According to r²SCAN, Mn2Zn3Al3 [Pmmm] has a net magnetic moment μ of 0.72 μ_B/atom.